Computed values

Within PET-OMAD-S (machine-learned potential), AsHg3I3 (Pm, no. 6) is found to have an atomic volume of 37.0 Å3/atom.